Computed values

amorphous InGaO_x (In/Ga = 1/5), Ga atom (bonded to 4 O; to 5 O without the defect; 3.80 Å from the defect) at an O vacancy holding one H (charge +1; as H on metal; the missing O was bonded to 1 In and 2 Ga; nearest metals Ga at 1.8 Å, In at 2.3 Å, Ga at 3.0 Å, Ga at 3.6 Å and Ga at 3.7 Å) by HSE06 on r²SCAN geometries (remark: such values missed their lab check; a learned potential made the glass; includes a lasting rearrangement of the glass) → ⁷¹Ga quadrupole coupling constant (C_Q) -15.7 MHz